Calculated properties

| Crystal | Symmetry | System | Theory | Result | observed |
|---|---|---|---|---|---|
| Ca₂SnO₄ | Pbam, no. 55 | - | DFT-PBEsol | density 4.83 g/cm³; energy above competing phases -34 meV/atom | - |
| KBi₂CuS₄ | Cmc2₁, no. 36 | - | DFT (r2SCAN) | density 5.41 g/cm³; energy above competing phases 1 meV/atom; cohesive energy 3.29 eV/atom | - |
| TiNbIr₂ | P4/mmm, no. 123 | - | DFT (r2SCAN) | density 14.19 g/cm³; energy above competing phases -9 meV/atom; cohesive energy 7.14 eV/atom; states at Fermi level 0.30 per eV per atom | - |
| Zr₃₂N₃₃ | P4̄3m, no. 215 | ISPIN = 1 | DFT (r2SCAN) | density 7.16 g/cm³; cohesive energy 7.10 eV/atom; states at Fermi level 0.314 per eV per atom | - |
| Ni₄AuAl₃ | P4/mmm, no. 123 | - | DFT (r2SCAN) | density 8.67 g/cm³; energy above competing phases 33 meV/atom; cohesive energy 4.60 eV/atom; states at Fermi level 0.54 per eV per atom | - |
| NpTaO₄ | C2/c, no. 15 | - | DFT (r2SCAN) | density 10.01 g/cm³; energy above competing phases 6 meV/atom; cohesive energy 7.31 eV/atom | - |
| CaLaNi₂Si₂ | P3̄m1, no. 164 | - | DFT (r2SCAN) | density 4.91 g/cm³; energy above competing phases 75 meV/atom; cohesive energy 4.72 eV/atom; states at Fermi level 1.03 per eV per atom | - |
| Cu₈Ga₇SbO₁₆ | Cm, no. 8 | ISPIN = 1 | r2SCANh | density 6.30 g/cm³ | - |
| Ba3Pt2O7 | Cc | - | r2SCAN+rVV10 | density 7.95 g/cm³; energy above competing phases 87 meV/atom; cohesive energy 5.14 eV/atom | Ba3Pt2O7 (hexagonal, P-62c): density = 7.99 g/cm³ |
| Hf36F | P3m1 | no spin | DFT (r2SCAN) | density 13.13 g/cm³; cohesive energy 6.30 eV/atom; states at Fermi level 0.638 per eV per atom | - |
| Zr₂Co | Fd3̄m, no. 227 | - | DFT (r2SCAN) | density 7.18 g/cm³; cohesive energy 5.47 eV/atom; states at Fermi level 0.941 per eV per atom | - |
| Ca₅MnO₆ | C2/m, no. 12 | - | DFT (r2SCAN) | density 3.67 g/cm³; energy above competing phases 26 meV/atom; cohesive energy 5.53 eV/atom | - |
| ZnAl₂O₄ spinel | Fd3̄m, no. 227 | - | r2SCAN+rVV10 | density 4.65 g/cm³; energy above competing phases -66 meV/atom; cohesive energy 5.88 eV/atom | density = 4.62 g/cm³ (gahnite) |
| YAl₃O₆ | C2/c, no. 15 | - | DFT (r2SCAN) | density 4.14 g/cm³; energy above competing phases 42 meV/atom; cohesive energy 6.64 eV/atom | - |
| Fe2HfAl | Fm-3m | - | DFT (r2SCAN) | density 9.16 g/cm³; energy above competing phases 156 meV/atom; cohesive energy 4.99 eV/atom; states at Fermi level 0.90 per eV per atom | - |
| Ba₂₄CrSn₇O₄₀ | I4̄, no. 82 | - | DFT (r2SCAN) | density 5.86 g/cm³; energy above competing phases 81 meV/atom; cohesive energy 5.20 eV/atom | - |